{"compound": "Ge(111):H (1 H per top Ge)", "system": "etch step (*Ge)GeHF2 → *GeF + GeHF(g) (GeHF leaving), periodic slab with a lateral area of 1.25 nm²", "method": "RPBE//r2SCAN+rVV10", "remark": "r2SCAN+rVV10 missed its lab check on desorption", "reaction energy (products separated) [eV]": 1.27}
{"compound": "reaction HF* + O* → OH* + F* on Rh(100)", "method": "rev-vdW-DF2", "remark": "not checked against measurements", "reaction energy at infinite separation of the adsorbed species [eV]": -0.48}
{"compound": "AlH(CH3)2I* → AlH(CH3)2* + I*, Al/Cu-terminated θ-CuAl2(101)", "method": "RPBE//rev-vdW-DF2", "remark": "this method puts whole depositions too far uphill; a bond is so stretched that an adsorbate may be little more than its pieces", "reaction energy at infinite separation of the adsorbed species [eV]": -0.08}
{"compound": "reaction Co(EtCp)2* → Co(EtCp)* + (EtCp)* on Co/Si-terminated CoSi2(110)", "method": "optB88-vdW//rev-vdW-DF2", "remark": "this method puts whole depositions too far uphill", "reaction energy at infinite separation of the adsorbed species [eV]": -1.40}